Simulation summary

[vdW-DF2] SiMe3(NHSiMe3) adsorbed on bare TiN(111), ending in Ti, coverage 0.68 per nm², intact (remark: the same calculation in r2SCAN+rVV10 missed its lab check; at best metastable, as a reacted form is lower in r2SCAN+rVV10): electronic adsorption energy ΔE_ads, exothermic negative = -0.46 eV
[PBEsol] diffusion of Si within the plane of the Σ3 (111)/[11̄0] symmetric tilt GB of FCC Rh (remark: the same calculation in r2SCAN missed its lab check): diffusion activation energy along [11̄0], including any defect formation = 3.01 eV, diffusion activation energy along [112̄], including any defect formation = 3.01 eV, activation energy in the easiest direction minus the bulk value = -0.23 eV, activation energy in the easiest direction minus the bulk value, plus the segregation energy = -0.30 eV
[ωB97X-D3(BJ)] TS of the protolysis Ti(CH₃)Cl₃(g) + CH₃CH(CH₃)OH(g) → Ti(CH₃CH(CH₃)O)Cl₃(g) + CH₄(g), singlet path: length of the Ti-C bond being cleaved = 2.29 Å, bond order (Mayer) of the Ti–C bond undergoing cleavage = 0.75, length of the H-O bond being cleaved = 1.19 Å, bond order (Mayer) of the H–O bond undergoing cleavage = 0.43, r(Ti–O) for the bond being formed = 1.96 Å, Ti–O Mayer bond order (forming bond) = 0.61
[HSE06 ΔSCF on r2SCAN geometries] amorphous indium gallium zinc oxide with an atomic ratio of In:Ga:Zn = 2:1:2, Ga atom (neighbours O at 1.84, 1.97, 1.99 and 2.19 Å; H at 1.56 Å; nearest metal Ga at 3.07 Å; 1.56 Å from the defect) at an O vacancy with one H 2.9 Å away (charge -1; as H on metal; the missing O was bonded to 2 Ga and 1 Zn; the metals nearest to the vacant site are In at 2.1 Å, In at 2.1 Å, Zn at 2.2 Å, Zn at 3.3 Å and Ga at 3.4 Å) (remark: not checked against measurements; a learned potential made the glass; it may ionize in a larger cell; metals trap two of the electrons, and in HSE06 such forms are almost never as stable as charge +1; includes a lasting rearrangement of the glass; without the cell's charged background, about 0.2 eV higher per unit of positive charge): EB(Ga 2p) − ⟨EB(Ga 2p, defect-free film)⟩ = 0.00 eV